Task: estimate the r²SCAN result for a Fe_i center in corundum (Al2O3).
Answer: net atomic charge of Fe from Bader analysis, defect charge state +4 1.68 e, net atomic charge of Fe from Bader analysis, defect charge state +3 1.43 e, net atomic charge of Fe from Bader analysis, defect charge state +2 1.03 e, net atomic charge of Fe from Bader analysis, defect charge state +1 0.65 e, net atomic charge of Fe from Bader analysis, defect charge state 0 0.04 e and net atomic charge of Fe from Bader analysis, defect charge state -2 -1.19 e